Compound, Symmetry, Method, Volume at 300 K with vibrations by PBEsol [Å³ per atom]
tetragonal NaAu2Si2, I4/mmm, "PBEsol, at 300 K with vibrations", 18.83